Task: estimate the transition-state theory on r²SCAN+rVV10 result for the reaction Mo(CO)6 → Mo(CO)5* + CO* at a full inhibitor layer of ethanethiol (bound by EtSH → C2H5S* + ½ H2; 5.0 per nm²) on bare TiN(100) (1.78 nm² cell, gas at 10 Pa) (remark: not checked against measurements; its electronic state is in doubt; with estimated vibrations).
Answer: log10 of the first-order pre-exponential factor for reaction of the adsorbed species in s⁻¹ at 250 °C 10.6 and log10 of the forward rate constant from the adsorbed state (s⁻¹) at 250 °C -9.9

Task: estimate the ωB97M-V//r²SCAN+rVV10 result for the reaction [C6H5N]H* + LaCp3 → [C6H5N]La(C5H5)2* + CpH (LaCp3 = tris(cyclopentadienyl)lanthanum) at a full inhibitor layer of aniline (bound by aniline + OH* → C6H6N* + H2O; 4.2 per nm²), less one molecule per cell, on amorphous HfO2 surface with an OH density of 6.7 nm⁻² (A = 1.19 nm² per cell) (remark: not checked against measurements; one patch of a glass that a learned potential made).
Answer: ΔE‡ relative to the separated reactants 0.72 eV, barrier height measured from the adsorbed state 2.10 eV, reaction energy from the separated reactants to the adsorbed products 0.45 eV and reaction energy from the separated reactants to the separated products 0.18 eV

Q: What does ωB97M-V//r²SCAN+rVV10 give for bis(ethylcyclopentadienyl)ruthenium adsorbed on a full inhibitor layer of (dimethylamino)dimethyl(3,3,3-trifluoropropyl)silane (bound by SiMe2(C2H4CF3)(NMe2) + H* → SiC5H10F3* + C2H7N; 2.1 per nm²), less one molecule per cell, on amorphous SiO2 with 4.1 OH per nm² (1.45 nm² cell) (remark: not checked against measurements; one patch of a glass that a learned potential made; the slab has a lower form)?
A: The E_ads of the molecule (negative = bound) is -1.28 eV.

Task: estimate the r²SCAN+rVV10 result for HfCl4 adsorbed on a full inhibitor layer of benzoic acid (bound by PhCOOH → C7H5O2* + ½ H2; 2.0 per nm²) on pristine W(110) (A = 1.48 nm² per cell) (remark: not checked against measurements; the inhibitors move aside, over an unknown barrier).
Answer: E_ads of the molecule (negative = bound) -0.83 eV

Q: What does transition-state theory on optB88-vdW//r²SCAN+rVV10 give for the reaction [C4H9S]* + HfI4 → I* + [C4H9S]HfI3 at a full inhibitor layer of butanethiol (bound by BuSH → C4H9S* + ½ H2; 6.1 per nm²), less one molecule per cell, on pristine Cu(111) (10 Pa gas pressure, 1.48 nm² cell) (remark: not checked against measurements; from a constrained structure, not a true saddle; the separated products may be too high; with estimated vibrations)?
A: The lg(r_net / s⁻¹) per site, competing pathways excluded, T = 150 °C is -12.8, the lg(r_net / s⁻¹) per site, competing pathways excluded, T = 250 °C is -10.6 and the lg(r_net / s⁻¹) per site, competing pathways excluded, T = 350 °C is -9.1.

Task: estimate the r²SCAN+rVV10 result for bis(ethylcyclopentadienyl)ruthenium adsorbed on a full inhibitor layer of p-toluidine (bound by toluidine → C7H8N* + ½ H2; 1.9 per nm²), less one molecule per cell, on bare Ru(0001) (1.57 nm² cell).
Answer: closest Ru···Ru contact between the adsorbed molecule and the surface 2.53 angstrom, shortest distance from the molecule's C to the surface's Ru 2.11 angstrom, vertical distance of the precursor's Ru above the undisturbed layer's highest heavy atom -0.7 angstrom and q_Bader of the adsorbed molecule -0.47 e